Calculated properties

At the PBEsol level, ordered Ba₀.₂₅Sr₀.₇₅InAs₀.₅P₀.₅ [Cm] (2 + 2 superlattice) (remark: doubtful) shows a DOS within ~0.4 eV of EF of 0.317 states/eV per atom.

At the r2SCAN+SOC level, ordered AgZnIn₀.₅Ga₀.₅ [Pm] shows a DOS within ~0.4 eV of EF of 0.286 states/eV per atom.